DFT results

- PbLaSn2O6 in R32: SevenNet-l3i5 (machine-learned potential) lowest optical phonon at the zone centre (negative if imaginary) -96.14 cm⁻¹
- GeSi3 in P3m1: GGA-PBE lowest optical phonon at the zone centre (negative if imaginary) 86.70 cm⁻¹
- AgSnN in P63mc: PET-OMat-S (machine-learned potential) lowest optical phonon at the zone centre (negative if imaginary) -51.36 cm⁻¹
- rutile O2Sn, at 8 GPa: GGA-PBE lowest optical phonon at the zone centre (negative if imaginary) -55.12 cm⁻¹
- wurtzite AsGa in P63mc: bond-order (force field) lowest optical phonon at the zone centre (negative if imaginary) 93.54 cm⁻¹
- MoSTe in R3m, +3% biaxial strain in the (0001) plane: PBE+D3(BJ) lowest optical phonon at the zone centre (negative if imaginary) 160.9 cm⁻¹
- WReO6, sheet, +2.4% biaxial strain in its plane: PET-MAD-S 1.6 (machine-learned potential) lowest optical phonon at the zone centre (negative if imaginary) -42.65 cm⁻¹
- Zn2NI in P3m1: PBE+D3(BJ) lowest optical phonon at the zone centre (negative if imaginary) 60.35 cm⁻¹
- GePd3Ru3Si2 in P-6: MACE-MPA-0 (machine-learned potential) lowest optical phonon at the zone centre (negative if imaginary) 75.75 cm⁻¹
- ZrCuSi2 in P4/nmm, -3% biaxial strain in the (001) plane, other dimensions held: GGA-PBE lowest optical phonon at the zone centre (negative if imaginary) 148.4 cm⁻¹
- NbW2 in I4/mmm: PET-MAD-S 1.6 (machine-learned potential) lowest optical phonon at the zone centre (negative if imaginary) 137.9 cm⁻¹
- FH2Y in P4/mmm: GGA-PBEsol (remark: doubtful) lowest optical phonon at the zone centre (negative if imaginary) -231.5 cm⁻¹
- anatase TiO2 in I41/amd, -1% uniaxial strain along [001]: PET-OMAD-S (machine-learned potential) lowest optical phonon at the zone centre (negative if imaginary) 122.0 cm⁻¹
- CdMgO3Zn in Cm: MACE-MPA-0 (machine-learned potential) lowest optical phonon at the zone centre (negative if imaginary) 83.75 cm⁻¹
- fluorite-type CoSi2, +3% uniaxial strain along [110]: MACE-MPA-0 (machine-learned potential) lowest optical phonon at the zone centre (negative if imaginary) 286.5 cm⁻¹
- AlS in P63mc, on the lattice of GaS: PBE+D3(BJ) lowest optical phonon at the zone centre (negative if imaginary) 22.17 cm⁻¹, mean electronic relative permittivity 6.014, long-wavelength refractive index (mean over directions) 2.452, birefringence (extraordinary less ordinary index) -0.291
- CdK2O6Se2 in R-3m: GGA-PBEsol lowest optical phonon at the zone centre (negative if imaginary) -47.11 cm⁻¹, mean electronic relative permittivity 3.249, long-wavelength refractive index (mean over directions) 1.803, birefringence (extraordinary less ordinary index) -0.212
- CdMnTe2 in R3m: GGA-PBE (remark: not the ground state) lowest optical phonon at the zone centre (negative if imaginary) 33.59 cm⁻¹
- AlF4Tl in P4/mmm, +3% uniaxial strain along [001], other dimensions held: GGA-PBEsol lowest optical phonon at the zone centre (negative if imaginary) -27.45 cm⁻¹, mean electronic relative permittivity 2.793
- BiK2O6Ta in P4/mmm: PET-MAD-S 1.6 (machine-learned potential) lowest optical phonon at the zone centre (negative if imaginary) -153.9 cm⁻¹
- CGa2S in P3m1, +1% biaxial strain in the (0001) plane: LDA lowest optical phonon at the zone centre (negative if imaginary) 98.72 cm⁻¹
- InGaPAs in R3m, +0.5% biaxial strain in the (0001) plane: PET-OMat-S (machine-learned potential) lowest optical phonon at the zone centre (negative if imaginary) 53.78 cm⁻¹
- HfNbFe4 in F-43m: SevenNet-0 (machine-learned potential) lowest optical phonon at the zone centre (negative if imaginary) 99.15 cm⁻¹
- CdHgS2 in P-4m2, +2.25% shear strain between [110] and [001]: GGA-PBEsol lowest optical phonon at the zone centre (negative if imaginary) 34.23 cm⁻¹